Simulation summary

the Ru/Co2/Rh1 stack under +0.5% strain was studied in spin-polarised PBEsol, where its work function W equals 5.08 eV.
the strained Os/Co2/Re1/Ag1 heterostructure (ε = −0.8%) was studied in spin-polarised PBEsol, where its work function W equals 4.87 eV and its work of separation of the capping layer equals 6.63 J/m².
Mo(100)|CaO|MnO at −0.3% strain was studied in PBE+U, where its work function W equals 2.60 eV, its energy of ordering equals 14.2 meV, its film stress–thickness product equals -6.97 N/m and its ideal work of adhesion equals 1.57 J/m².
Within Quantum ESPRESSO (ultrasoft), the Cu/Co1/Ni3/Co1/Rh1/Zn1 stack under +2% strain is found to have a work function W of 4.58 eV.
Within VASP (PBE+U), MnO/MgO/Ag(100) under 2% compressive strain is found to have a work function W of 2.85 eV, an energy of ordering of 36.2 meV and an ideal work of adhesion of 0.357 J/m².
Ag(100)|NiO|NiO at +1% strain was studied in our DFT code (r²SCAN), where its work function W equals 3.75 eV, its energy of ordering equals 85.5 meV, its film stress–thickness product equals 6.86 N/m and its ideal work of adhesion equals 0.944 J/m².
Within Quantum ESPRESSO (ultrasoft), Os/Co3/Pt1/Cu2 at −0.8% strain is found to have a work function W of 4.67 eV and a work of separation of the capping layer of 4.27 J/m².
the Cu (substrate)/Co1/Ni3/Co1/Rh1/Cu2/Zn1 heterostructure strained by +2% was studied in Quantum ESPRESSO (ultrasoft), where its work function W equals 4.68 eV.